Simulation summary

SevenNet-0 (machine-learned potential) gives cubic AuPdLaCa (F-43m) a cell volume per atom of 25 A^3/atom. HSE06 predicts that tetragonal BiLaBa (I4/mmm) has a computed energy band gap of 0.0 eV. TM predicts that triclinic In3B2As4Sb (P1) has a computed occupied-unoccupied gap of 0.052 eV. vdW-DF-cx predicts that a neutral Pt vacancy defect in orthorhombic AlPtMg (Pnma) (supercell size: 24 atoms, reference: pure elements) (remark: doubtful: it includes the strain energy of another functional's geometry) has a formation energy E_f of 3.0 eV. r²SCAN predicts that ScNbSi (P4/nmm) has an a-axis lattice constant of 3.895 Å and a c of 7.349 Å. r²SCAN gives a neutral N vacancy defect in cubic NiFeCs2C6N6 (Fm-3m) (supercell size: 32 atoms, reference: pure elements) a formation energy E_f of 5.3 eV. rev-vdW-DF2 gives a neutral Se interstitial in monoclinic Re2Mo2S7Se (Pm) (supercell of 24 atoms) (remark: doubtful: the cells may differ in a second way, such as a distortion that only some of them made, so their differences needn't come from the stated change) a near-Fermi-level density of states (DOS, window half-width ≈ 0.4 eV) of 0.354 states/eV per atom. LDA gives the (111) facet of L12 Cu3Pt (t_film = 6.4 Å) (remark: doubtful: it includes the strain energy of another functional's geometry) an E_surf of 1.9 J/m^2. HSE06 gives a (110) film of La3Ag2Zn (about 11 Å thick ({110} on the underlying cubic axes)) a near-Fermi-level density of states (DOS, window half-width ≈ 0.2 eV) of 0.816 states/eV per atom. r²SCAN gives a (10-10) film of nickel monogermanide (approximately 10 Å thick, with Pd on the outermost Ni sites) an E_vac − EF of 4.7 eV. HSE06 predicts that V substituting for Zr in Zr2Si (I4/mcm) (1 in 16) has a near-Fermi-level density of states (DOS, window half-width ≈ 0.4 eV) of 0.382 states/eV per atom. HSEsol gives the (10-10) facet of rhombohedral Eu2PBr (R-3m) (t_film = 3.6 Å) (remark: doubtful: this k-mesh is coarse for a metal) an E_vac − EF of 3.6 eV. mBEEF predicts that neutral antisite Ru on the Pt sublattice in tetragonal PtRuCaSi2 (I-4m2) (supercell size: 25 atoms, reference: pure elements) (remark: doubtful: it includes the strain energy of another functional's geometry) has a formation energy E_f of 0.8 eV. SevenNet-l3i5 (machine-learned potential) gives a neutral Ti-on-Si antisite in TiRh2Si (I4/mmm) (32-atom cell, from the pure elements) a formation energy E_f of 0.7 eV. PBEsol predicts that the (100) facet of orthorhombic AlTi4 (Imma) (t_film = 8.8 Å) has an E_vac − EF of 4.3 eV. PET-MAD-S 1.6 (machine-learned potential) gives tetragonal Rh4RuHf5 (P4/mmm) a formation enthalpy of -0.9 eV per atom. AM05 gives V substituting for Ru in RuN2 (Pnnm) (1 in 8) a near-Fermi-level density of states (DOS, window half-width ≈ 0.4 eV) of 0.549 states/eV per atom, a near-EF spin polarization of 9.45 %, a net spin magnetic moment per cell of 0.463 μB and a largest atomic spin magnetic moment of 0.559 μB. PBEsol predicts that a neutral Sc-on-Ga antisite in Sc5Ga2Si (Fmmm) (32-atom cell) (remark: doubtful: it relaxed to a cell whose proportions differ from the given one's by over 8%) has a near-Fermi-level density of states (DOS, window half-width ≈ 0.4 eV) of 1.126 states/eV per atom. PBEsol gives the (11-20) facet of trigonal InSiO3 (P-31m) (t_film = 7.1 Å) a computed energy band gap of 2.2 eV. r²SCAN predicts that the (11-20) facet of rhombohedral ZrYN2 (R-3m) (t_film = 13.2 Å) has an E_vac − EF of 2.3 eV. r²SCAN gives substitutional Mo on the vanadium site in cubic Co3V (Pm-3m) (site fraction 1/8) a substitution energy E_sub of 0.8 eV. HSE06+D3 predicts that a sheet of monoclinic Sn3GeSSe7 (Cm) (1-layer slab) has an electron affinity χ of 5.2 eV. HSE12s predicts that cubic Al8FeMn7 (Fd-3m) (long dopant–dopant distance) has a near-Fermi-level density of states (DOS, window half-width ≈ 0.4 eV) of 0.288 states/eV per atom, a near-EF spin polarization of -46.67 %, a net spin magnetic moment per cell of 55.49 μB and a largest atomic spin magnetic moment of 3.855 μB. r²SCAN predicts that the (110) facet of tetragonal Ni2Fe2Mn (P4/mmm) (t_film = 3.5 Å) has a near-Fermi-level density of states (DOS, window half-width ≈ 0.2 eV) of 0.804 states/eV per atom, a near-EF spin polarization of -62.27 % and a largest atomic spin magnetic moment of 4.137 μB. SevenNet-l3i5 (machine-learned potential) predicts that orthorhombic BiY2La2Sb (Imma) has an incompressibility of 56 GPa. r²SCAN gives substitutional Te on the Se site in cubic ordered Mg0.75Zn0.25Se (P-43m) (site fraction 1/16) an a-axis lattice constant of 5.908 Å, an average distance from the dopant site to its 4 nearest neighbors of 2.714 Å and a ΔV/V (per-atom volumes) of 1.575 %. optB88-vdW predicts that Sn substituting for Pt in PtTe (R-3m) (12.5% Sn) has a near-Fermi-level density of states (DOS, window half-width ≈ 0.4 eV) of 0.511 states/eV per atom. HSE12s predicts that the (001) surface of Mg2LaY2 (Cmcm) (8.2 Å film) has a computed energy band gap of 0.0 eV. HSE06 gives the (11-20) surface of KRhSe2 (R-3m) (7.7 Å film) a computed minimum vertical band gap of 1.281 eV. HSE06 gives the (101) facet of tetragonal MnK2Cl4Br2 (I4/mmm) (t_film = 22.6 Å) a mean distance to the closest neighbouring atom of 2.551 Å, a film thickness t from the outermost nuclear positions of 20.97 Å and a minimum nearest-neighbour distance of 2.270 Å. r²SCAN gives substitutional Ti on the vanadium site in orthorhombic lutetium vanadate (Cmcm) (site fraction 1/6) a net spin magnetic moment per cell of 1 μB and a largest atomic spin magnetic moment of 0.277 μB. PBEsol predicts that orthorhombic MoTa3Nb12 (Amm2) has a computed energy band gap of 0.0 eV.